{"formula": "Cu11Cd6Sn5RuSiTe18Se6", "sg": "P1, #1", "xc": "r²SCAN+rVV10", "maximum local moment m_max [Bohr magnetons]": 1.66, "magnetisation μ_0M [T]": 0.00, "lowest energy among non-FM spin configurations, referenced to FM [meV per magnetic atom]": -7}
{"formula": "RbAl7O2N6", "sg": "I-4m2, #119", "case": "carriers: electrons", "xc": "DFT-HSE06", "HSE06 minimum same-k energy spacing from the lowest conduction band to the next near the conduction band minimum (up to 5 eV) [eV]": 0.08}
{"formula": "Co2O3", "sg": "C2/m, #12", "case": "(20-1)-oriented surface", "xc": "r²SCAN+U", "surface energy σ [J/m²]": 1.0}
{"formula": "SnSiO3", "sg": "P2/c, #13", "xc": "DFT-PBEsol", "volume per atom [Å³/atom]": 15}
{"formula": "TaVO4", "sg": "Cmmm, #65", "xc": "DFT-r2SCAN", "volume per atom [Å³/atom]": 11}
{"formula": "Ag2HgSiS4", "sg": "Pc, #7", "xc": "DFT-r2SCAN", "magnetic moment [Bohr magnetons per atom]": 0.0}
{"formula": "Sr2CaBN3", "sg": "P4/mmm, #123", "xc": "DFT-r2SCAN", "volume per atom [Å³/atom]": 17}
{"formula": "Co3IrSi2P2", "sg": "P21, #4", "case": "(210)-oriented surface, slab: large", "xc": "DFT-r2SCAN", "H2O adsorption energy (r2SCAN) [eV]": -0.69, "NH3 adsorption energy (r2SCAN) [eV]": -1.31, "adsorption energy of H2O relative to that of NH3 at the r²SCAN level [eV]": 0.62}
{"formula": "LiSrBiMoO6", "sg": "Pna21", "case": "(110) surface", "xc": "DFT-r2SCAN", "surface energy σ [J/m²]": 0.4}
{"formula": "MgAl2Si10O24", "sg": "P1, #1", "xc": "DFT-r2SCAN", "B_0 [GPa]": 33}
{"formula": "Sc2SeSCl2", "sg": "P2/c", "xc": "DD-RSH-CAM with spin-orbit coupling", "theoretical difference between the lowest direct and fundamental band gaps (E_dir − E_g) in DD-RSH-CAM [eV]": 0.05}
{"formula": "Ba2CdTi2O7", "sg": "P-421m", "xc": "DFT-HSE06", "E_form [eV/atom]": -2.8}
{"formula": "Cs2Ca4SiAs2", "sg": "P-3m1, #164", "xc": "DFT-r2SCAN", "magnetic moment [Bohr magnetons per atom]": 0.0}
{"formula": "BaCuP", "sg": "P63/mmc", "case": "(10-12) surface", "xc": "r²SCAN+rVV10", "surface energy σ [J/m²]": 0.8}
{"formula": "CsPd3PtTe2", "sg": "Amm2, #38", "case": "(001)-oriented surface", "xc": "RPBE", "energy of hydrogen adsorption with the revised Perdew–Burke–Ernzerhof (RPBE) functional [eV]": 0.14}
{"formula": "Na8Ta9N18", "sg": "C2/m", "xc": "DFT-r2SCAN", "volume per atom [Å³/atom]": 12}